Calculated properties

amorphous ZrO2/amorphous Al2O3 heterostructure, Zr atom (bonded to 6 O at 2.00 to 2.64 Å and 1 Al at 2.89 Å; 1.8 Å from the defect's centre; 0.3 Å into the amorphous ZrO2 from the interface) at an O vacancy (charge 0; 0.5 Å into the amorphous Al2O3 from the interface) in a stack | HSE06 ΔSCF (remark: atoms' shifts narrowly missed their lab check; one small model of the interface) | change in the same atom's Zr 3d binding energy on introducing the defect: -0.89 eV
amorphous Hf0.5Zr0.5O2/amorphous SiO2 heterostructure, Zr atom (bonded to 6 O at 2.01 to 2.47 Å; 4.5 Å from the defect's centre; 6.1 Å into the amorphous Hf0.5Zr0.5O2 from the interface) at interstitial H (charge -1; 3.0 Å into the amorphous Hf0.5Zr0.5O2 from the interface) in a stack | PBEsol ΔSCF on HSE06 geometries (remark: atoms' shifts narrowly missed their lab check; one small model of the interface) | change in the same atom's Zr 3d binding energy on introducing the defect: -0.11 eV | initial-state contribution to the Zr 3d core-level shift relative to the same atom without the defect: -0.13 eV | contribution of final-state screening to the zirconium 3d XPS shift compared with the same atom without the defect: 0.02 eV